DFT results

| Crystal | Case | Theory | Remark | Barrier height ΔE‡ referenced to the adsorbed reactant state [eV] | Relative energy of the TS (separated reactants = 0) [eV] | Reverse activation barrier E_a,r with respect to the adsorbed products [eV] | Effective activation barrier E_eff (maximum height of any state above any preceding state, desorption included) [eV] |
|---|---|---|---|---|---|---|---|
| α-cristobalite SiO2(101) with 4.9 single silanols per nm² | reaction O-H* + Ta(NtBu)(NMe2)3 → O-Ta(NtBu)(NMe2)2* + HNMe2 (first ligand exchange), 1.63 nm² cell | RPBE//r²SCAN+rVV10 | r2SCAN+rVV10 missed its lab check on barriers; a barrierless path may exist; a lower path may exist | 0.23 | 0.46 | 0.81 | 0.46 |